{"compound": "monoclinic Li₂Ba₂ZrS₅", "space_group": "C2/m", "system": "(010) slab, d_slab = 4.0 Å", "method": "DFT-HSE06", "electron affinity (EA) [eV]": 2.44}
{"compound": "ZnSeF", "space_group": "C2", "system": "(100) surface, 13.6 Å film", "method": "DFT-PBEsol", "electron affinity (EA) [eV]": 4.79}
{"compound": "Li2TlAsS4", "space_group": "I-42m", "system": "(100) surface, 13.2 Å film", "method": "DFT-r2SCAN", "electron affinity (EA) [eV]": 4.33}
{"compound": "orthorhombic K₂TlBr₃", "space_group": "Immm", "system": "(001) slab, d_slab = 20.9 Å", "method": "DFT-HSE06", "electron affinity (EA) [eV]": 1.21}
{"compound": "monoclinic ScSbSe₂Te", "space_group": "Cm", "system": "ultrathin sheet, 1-layer", "method": "HSE06+D3(BJ)", "remark": "doubtful", "electron affinity (EA) [eV]": 4.35}
{"compound": "monoclinic HfSn₃S₄Se₄", "space_group": "Cm", "system": "ultrathin sheet, 2 layers thick", "method": "HSE06+D3", "electron affinity (EA) [eV]": 5.60}
{"compound": "Rb2PdF6", "space_group": "Fm-3m", "system": "(111) surface, 4.9 Å film", "method": "DFT-r2SCAN", "electron affinity (EA) [eV]": 4.37}
{"compound": "monoclinic Mg₂Nb₂O₇", "space_group": "C2/m", "system": "(110) slab, d_slab = 15.5 Å", "method": "mTASK", "electron affinity (EA) [eV]": 3.00}